Crystal & Case & Theory & Remark & Zn 1s binding energy shift in the initial-state approximation, relative to the Zn mean in the pristine film [eV] & Initial-state ΔBE(Zn 1s) vs. the same atom without the defect [eV] \\
\hline
amorphous InGaZnO4 of low density (5.53 g/cm³) & Zn atom (bonded to 4 O; to 5 O without the defect; 3.41 Å from the defect) at interstitial H (charge -1; as a hydroxyl; nearest metals Zn at 2.4 Å, Ga at 2.4 Å, Ga at 2.5 Å, Ga at 2.6 Å and In at 2.7 Å) & r²SCAN & not checked against measurements; a learned potential made the glass; metals trap two of the electrons, and in HSE06 such forms are almost never as stable as charge +1; includes a lasting rearrangement of the glass; without the cell's charged background, about 0.2 eV higher per unit of positive charge; with the core hole its sign may differ & 0.22 & 0.49 \\